First-principles data

At the LDA level, a neutral In vacancy (site 7 of 7) in rhombohedral In₇PAs₄Sb₂ (R3m) (supercell size: 42 atoms) (remark: doubtful: the moment doesn't fit the electron count, so bands are partly filled on this k-mesh) shows a total spin magnetic moment of the cell of 1.375 μ_B and a largest on-site spin moment of 0.535 μ_B.